First-principles data

Compound  Space group  Case  Theory  Remark  Result
O-precovered Ru(0001) (0.25 ML, hcp sites, 2×2)  -  surface Ru atom (bonded to H, O and 9 Ru, and to Si of the adsorbate; 1.0 Å below the adsorbate-free surface's top heavy atom; one of 2 alike) beside reacted SiH4 (split into SiH2 (on Ru) and 2 × H (on Ru)), coverage 0.99 per nm²  RPBE ΔSCF on r2SCAN+rVV10 geometries  its lab check passed, but had no case like this; other products may be lower  Ru 3d5/2 binding energy (referenced to the Fermi level, calibrated to one measured line) 280.00 eV; Ru 3d5/2 core-level shift with respect to the substrate line 0.00 eV
ZrPtGe  Pnma  r2SCAN structure, axes b < a < c  hybrid DFT (HSE06)  its Fermi surface is small, so slight doping could change this greatly  ⟨v_F⟩ 4.07 ×10⁵ m/s
initially bare NiAl(110), after adsorbing 26.0 F per nm²  -  reaction 1/2 F2(g) → F(surface), 0.92 nm² cell  r2SCAN+rVV10  this method missed its lab check; a rebuilt layer, which a real surface needn't reach  mean reaction energy between zero coverage and this coverage -4.50 eV; mean differential reaction energy over the coverage step from 17.3 per nm² to this coverage -4.57 eV
single O-for-Cu substitution 1.0 Å under the terminating Al plane of θ-CuAl2(001)  -  O relaxes off the site  RPBE on rescaled rev-vdW-DF2 geometries  the same calculation in rev-vdW-DF2 missed its lab check on pure metals; reference state: metastable, as the impurity lies lower away from the site  solute segregation energy (zero at the corresponding site 3.5 Å deep, negative where this site is more stable) -1.32 eV
a-In2O3  -  O atom (neighbours In at 2.18 Å (which has 7 O), In at 2.18 Å (6 O), In at 2.26 Å (5 O), In at 2.28 Å (6 O)), defect-free, quenched sample 2, 1 eV broadening, energy scale calibrated to ZnO's measured peak  r2SCAN with a full core hole  such values missed their lab check; a learned potential made the glass  oxygen K-edge photoabsorption onset (defined by σ reaching 0.25 Mb) 531.49 eV; normalized first moment of the O K-edge XAS spectrum over 528–548 eV 538.15 eV; 1st peak energy in O K-XANES (of 2 peaks) 533.1 eV; O K-edge absorption peak energy (2nd of 2 peaks) 536.9 eV
Nb(110) with 7.3 F per nm² on its terrace  -  etch step *NbF2 + *F → NbF3(g) (the Nb is an adatom, and takes F from the terrace), 1.23 nm² cell  RPBE//r2SCAN+rVV10  not checked against measurements; the open-shell product is less sure  E_a,overall (largest rise from any state to a later one, incl. desorption) 2.38 eV
Si-doped wurtzite ZnO with Si on 2.08% of cation sites and charge-compensating vacancies on 2.08% of cation sites  -  stress-free, one quasi-random Zn46SiO48 cell  DFT-LDA  not checked against measurements  k_t² 7.4 %
Si(110) slab with one H adsorbed on each Si atom of the top layer  -  reaction Si-H* + SiH3Me → Si-SiH2Me* + H2 (SiH3Me = methylsilane), 1.25 nm² cell  rev-vdW-DF2//r2SCAN+rVV10  not checked against measurements  reaction energy with the products still adsorbed, referenced to the separated reactants -0.13 eV; ΔE_rxn (separated reactants → separated products) -0.08 eV; by-product desorption energy 0.05 eV
amorphous In-Ga-Zn oxide (In:Ga:Zn = 1:1:2)  -  In atom (neighbours O at 2.04, 2.10, 2.10, 2.25 and 2.37 Å; nearest metal Ga at 2.97 Å; 2.33 Å from the defect) at an O vacancy (charge +1; the missing O was bonded to 1 In and 2 Ga; nearest metals Ga at 1.8 Å, Ga at 1.8 Å, In at 2.3 Å, Zn at 3.1 Å and Ga at 3.4 Å)  LAK on r2SCAN geometries  a learned potential made the glass; this form is never the stable one in HSE06  N_s↑ − N_s↓ in the atom's PAW sphere -0.002 electrons; p component of the local spin magnetization in the PAW sphere 0.001 electrons; net spin of d character in the atom's projector augmented-wave sphere 0.006 electrons
low-density a-InGaZnO4 (ρ = 5.53 g/cm³)  -  O atom (bonded to 1 In, 1 Ga and 2 Zn at 1.90 to 2.32 Å), defect-free, quenched sample 1  r2SCAN with semicore states  such values missed their lab check; a learned potential made the glass; the sign means little, as η is near 1  ¹⁷O QCC (C_Q) -1.02 MHz
amorphous Ta2O5 at 4.7 OH per nm² with surface O-MoO2Cl* formed via O-H* + MoO2Cl2 → O-MoO2Cl* + HCl  -  reaction MoO2Cl* + H2 → MoHOCl(OH)*, 1.27 nm² cell, gas at 10 Pa  transition-state theory on ωB97M-V//r2SCAN+rVV10  not checked against measurements; one patch of a glass that a learned potential made; the adsorbed and transition states count from slightly different forms of the surface; the precursor's own reaction is doubtful; the product can fall back, so it assumes a further step that takes 1 s; the reference surface relaxed to a lower form; the slab has a lower form; with estimated vibrations  log10 of the net turnover frequency in s⁻¹ at 150 °C, neglecting competing reactions -16.9; log10 of the net turnover frequency in s⁻¹ at 250 °C, neglecting competing reactions -13.7; log10 of the net turnover frequency in s⁻¹ at 350 °C, neglecting competing reactions -13.3; log10 of the net turnover frequency in s⁻¹ at 450 °C, neglecting competing reactions -13.1
(111) Rh2Si surface  Pnma  outer planes as cut: Si/Rh/Rh/Rh at depths of 0.0/0.6/0.8/1.0 Å, axes: 5.5 × 3.9 × 7.4 Å  rev-vdW-DF2  not checked against measurements  surface energy γ (at mid-range chemical potentials) 2.70 J/m²; surface energy γ (Si-poor limit) 2.63 J/m²; surface energy γ (Si-rich limit) 2.77 J/m²
GaAs(110) with OH and H coadsorbed one per site on all first-layer Ga and As atoms respectively  -  band of the Ga-O stretch of OH bonded to Ga (mixed with the motion of the slab's own bonds; 6 modes per cell), 1.4 nm² cell  DFT (PBEsol)  -  average bond length for the stretching mode 1.820 angstrom
CN(ads) on Pt(111)  -  1.29 nm² cell  r2SCAN+rVV10//rev-vdW-DF2  -  average formation energy per adsorbate at a coverage of 10.9 nm⁻², relative to gas-phase CH4, NH3 and H2 3.53 eV; average formation energy per adsorbate at a coverage of 14.8 nm⁻², relative to gas-phase CH4, NH3 and H2 3.99 eV
solution-phase reaction H2O + GeHF2(SiH3) → GeHF2(OH) + SiH4 (solvent: water)  -  undissociated molecules at 1 mol/L in pure water, no explicit solvent  PBE0-D3(BJ)/SMD//B3LYP-D4  checked against only a few measurements  ΔG_rxn at 25 °C -20.8 kJ/mol
monoclinic (P21/c) ZrO2 with Fe on 18.8% of the cation sites and compensating vacancies on 4.69% of the O sites  -  stress-free, one quasi-random Zr26Fe6O61 cell  r2SCAN+rVV10  an electronic state is unsure  Z*(Fe), mean 3.64 e; Z*(Zr), mean 5.29 e; Z*(O), mean -2.61 e
Hf(CH3)2Cp2 adsorbed on Hf/N-terminated HfN(100)  -  -  rev-vdW-DF2  this method missed its lab check; the program warned about an electronic state  adsorption energy (negative values indicate binding) -1.07 eV; formation energy referenced to solid Hf and gas-phase CH4 and H2 9.87 eV
aqueous oxidation of the Si-Si bond of Si(OH)-Si at a corner of a ten-atom cage cut from silicon and capped with H, as on a (111) face (a cluster model of silicon) by HO2⁻  -  3 further explicit waters, etchant at 1 mol/L, multistep oxidation  PBE0-D3(BJ)/SMD//B3LYP-D4  this method missed its lab check  Gibbs free energy barrier at 25 °C (largest rise from the reactants or any preceding minimum) 44.3 kJ/mol; log₁₀(k_TST/s⁻¹) per bond (25 °C, [etchant] = 1 M) 5.0
TaH2(NH3)Cp2 adsorbed on N-terminated ε-TaN(10-11)  -  -  rev-vdW-DF2  -  Bader charge on the adsorbate (net) -0.74 e; adsorption-induced work function shift Δφ for a surface area of 1.96 nm² per adsorbate -0.91 eV; highest harmonic vibrational frequency of the adsorbate 3442 cm-1
the reaction WO(Cp)* → W(Cp)* + O* on W(110)  -  -  optB88-vdW//rev-vdW-DF2  this method puts whole depositions too far uphill  reaction energy for separately adsorbed reactants and products -0.13 eV
gas-phase dissociative electron attachment e⁻ + YH(OEt)2 → Y(OEt)2⁻ + H  -  -  B2GP-PLYP-D3(BJ)//ωB97X-D3(BJ)  not checked against measurements  reaction threshold energy from thermochemistry at 0 K 2.04 eV
the gas-phase dissociative ionization e⁻ + SiFBrI2 → SiBrI2 + F⁺ + 2 e⁻  -  -  B2GP-PLYP-D3(BJ)//ωB97X-D3(BJ)  not checked against measurements  reaction threshold energy from thermochemistry at 0 K 23.50 eV
outward diffusion of O at the Si-terminated MnP-type RhSi(011) surface  -  axes b < a < c, 1.3 O atoms/nm², from its most stable site up to 2.15 Å deep to that on the surface  BEEF-vdW + harmonic transition-state theory on rescaled rev-vdW-DF2 geometries and vibrations  not checked against measurements  lg(k/s⁻¹) at 200 °C 5.0; lg(k/s⁻¹) at 300 °C 6.4; lg(k/s⁻¹) at 400 °C 7.4
non-crystalline SiO2 with 4.1 surface OH groups per square nanometer  -  reaction O-[C3H9Si]* + MoCp2H2 → O-MoH(C5H5)2* + [C3H9Si]H (MoCp2H2 = bis(cyclopentadienyl)dihydridomolybdenum) at a full inhibitor layer of (dimethylamino)trimethylsilane (bound by SiMe3(NMe2) + H* → SiC3H9* + C2H7N; 2.8 per nm²), less one molecule per cell,, 1.45 nm² cell, gas at 10 Pa  transition-state theory on r2SCAN+rVV10  not checked against measurements; from a constrained structure, not a true saddle; one patch of a glass that a learned potential made; the slab has a lower form; with estimated vibrations  base-10 logarithm of the Arrhenius A factor for reaction from the adsorbed precursor state in s⁻¹ at 250 °C 12.7; log10[k(250 °C)/s⁻¹] for the adsorbed precursor state reacting -17.9